{"formula": "VW", "sg": "#221", "xc": "r2SCAN", "shear modulus [GPa]": 60, "tensile modulus [GPa]": 168}
{"formula": "cubic RuAl(110)/hexagonal BeO(11-20)", "xc": "r²SCAN+rVV10", "shortest interatomic distance across the interface [angstrom]": 2.02, "interfacial dipole shift [eV]": 0.733}
{"formula": "β-PbF2(110)/tetragonal InGaAs2(100) [zincblende (110)] interface", "xc": "r²SCAN+rVV10 with HSE06 band edges", "valence band lineup (film measured from the substrate) [eV]": -3.43, "conduction band lineup (film measured from the substrate) [eV]": 1.43}
{"formula": "BeGa2SnP4", "sg": "#82", "xc": "G₀W₀@r²SCAN (with r²SCAN's spin-orbit coupling added)", "calculated direct QP gap (G₀W₀+SOC) [eV]": 2.26, "calculated difference between the direct and fundamental band gaps (G0W0+SOC) [eV]": 0.37}
{"formula": "hexagonal Nb2GaC(0001)/hexagonal BN(0001)", "xc": "r²SCAN+rVV10 with HSE06 band edges", "remark": "this method failed a lab check: a barrier's change between two metals on one substrate", "φ_Bn [eV]": 2.20, "φ_Bp [eV]": 3.32}
{"formula": "F-43m DyNiSb(100) on Pm-3m SrZrO3(100)", "xc": "r²SCAN+rVV10 with HSE06 band edges", "remark": "4f levels left out", "valence band lineup (film measured from the substrate) [eV]": 3.60, "conduction band lineup (film measured from the substrate) [eV]": -0.816}
{"formula": "tetragonal CaO2(001)/tetragonal MgH2(100) interface", "xc": "r²SCAN+rVV10 with HSE06 band edges", "valence band lineup (film measured from the substrate) [eV]": -0.260, "conduction band lineup (film measured from the substrate) [eV]": -0.0298}
{"formula": "BiMgZnInO6", "sg": "#146", "case": "carriers: electrons", "xc": "HSE06 with spin-orbit coupling where it matters, over all directions", "electron effective mass [m0]": 0.29}